Simulation summary

Task: estimate the DFT (PBEsol) result for TiWC [#156].
Answer: bulk modulus 257 GPa

Q: What does DFT (PBEsol) give for In3GaPSb3 [#25] (lattice fixed to that of In3GaAsSb3)?
A: The bulk modulus is 43 GPa.

Task: estimate the DFT (PBEsol) result for HgZnS2 [P3m1].
Answer: bulk modulus 66 GPa

Task: estimate the MACE-MPA-0 (machine-learned potential) result for PtMn3 [#221] (lattice fixed to that of PtNi3).
Answer: bulk modulus 168 GPa

Q: What does r2SCAN meta-GGA give for Cu [Fm-3m]?
A: The bulk modulus is 164 GPa.
In experiments on it, the bulk modulus is 137.8 GPa.

Task: estimate the MACE-MPA-0+D3(BJ) (machine-learned potential) result for Y3NbO7 [#63].
Answer: bulk modulus 143 GPa

Q: What does DFT (PBE) give for ScGaN2 [#156]?
A: The bulk modulus is 146 GPa.

Q: What does MACE-MPA-0 (machine-learned potential) give for NbTiGe2Si2 [#22]?
A: The bulk modulus is 172 GPa.

Task: estimate the revPBE result for bcc W.
Answer: bulk modulus 298 GPa
In experiments on it, the bulk modulus is 323.2 GPa (bcc).

Task: estimate the DFT (PBEsol) result for La3InB [#221] (lattice fixed to that of La3InC).
Answer: bulk modulus 59 GPa

Task: estimate the PET-OMat-S (machine-learned potential) result for La6AlPb [#123].
Answer: bulk modulus 38 GPa

Task: estimate the PET-OMat-S (machine-learned potential) result for Pd2GeSi [#4].
Answer: bulk modulus 77 GPa

Q: What does MACE-MPA-0 (machine-learned potential) give for BAlAsSb [Pmm2]?
A: The bulk modulus is 79 GPa.

Task: estimate the PET-OMat-S (machine-learned potential) result for AgCo2 [#164].
Answer: bulk modulus 142 GPa

Q: What does PET-OMat-S (machine-learned potential) give for Hf2GeSiO8 [#119] (lattice fixed to that of Hf2SnSiO8)?
A: The bulk modulus is 158 GPa.

Q: What does DFT (PBEsol) give for β-MoSi2 [P6222]?
A: The bulk modulus is 222 GPa.
Experimentally, MoSi2 (I4/mmm) has a bulk modulus of 210 GPa.

Q: What does PET-OMat-S (machine-learned potential) give for HfNbMo2C2 [#156]?
A: The bulk modulus is 213 GPa.

Task: estimate the MACE-MPA-0 (machine-learned potential) result for MnCoNi6 [#25].
Answer: bulk modulus 186 GPa

Task: estimate the SevenNet-l3i5 (machine-learned potential) result for VGeAl [#43].
Answer: bulk modulus 144 GPa

Task: estimate the optB88-vdW result for ZnSiN2 [R-3m].
Answer: bulk modulus 216 GPa

Task: estimate the DFT (PBE) result for fcc Ir [#225].
Answer: bulk modulus 349 GPa
In experiments on Ir (Fm-3m), the bulk modulus is 355 GPa (fcc, 300 K).

Task: estimate the r2SCAN meta-GGA result for YCd4PO4 [P4/mmm].
Answer: bulk modulus 100 GPa

Task: estimate the DFT (PBEsol) result for Al [Fm-3m].
Answer: bulk modulus 83 GPa
Experimentally, it has a bulk modulus of 75 GPa (pure, soft).

Q: What does MACE-MPA-0 (machine-learned potential) give for Ga3AlN3Sb [#156]?
A: The bulk modulus is 72 GPa.

Task: estimate the DFT (PBEsol) result for GeSi2C3 [I-4m2] (remark: doubtful).
Answer: bulk modulus 209 GPa

Q: What does SevenNet-0 (machine-learned potential) give for TaNbN2 [#189]?
A: The bulk modulus is 327 GPa.

Task: estimate the MACE-MPA-0 (machine-learned potential) result for Pb2OS [R-3m].
Answer: bulk modulus 70 GPa

Task: estimate the MACE-MPA-0 (machine-learned potential) result for Au2CuIn3Sn6 [#8].
Answer: bulk modulus 46 GPa

Q: What does PET-MAD-S 1.6 (machine-learned potential) give for HfZrTiN3 [#156]?
A: The bulk modulus is 221 GPa.

Task: estimate the MACE-MPA-0 (machine-learned potential) result for Ag7CuNi4Sn4 [#6].
Answer: bulk modulus 83 GPa

Task: estimate the SevenNet-l3i5 (machine-learned potential) result for Mg3HgF8 [#12].
Answer: bulk modulus 79 GPa

Q: What does SevenNet-l3i5 (machine-learned potential) give for Mg2Pt [#180]?
A: The bulk modulus is 77 GPa.